ScVO4 [P2/c] / r²SCAN / minimum optical phonon frequency ω_min at the Γ point (imaginary modes negative) 57.83 cm^-1 / mean electronic dielectric constant ε_∞ 6.021 / zero-frequency electronic refractive index (directional average) 2.454
InAl3P4 [Amm2], at 1.5 GPa / DSH / calculated bandgap 2.14 eV
Mg2LiInS4 [I-42m] / GGA-PBEsol / electron band mass 0.30 m₀
Sc2BiO2 [I4/mmm] / r²SCAN / density of states within about 0.4 eV of the Fermi energy 0.118 states/eV per atom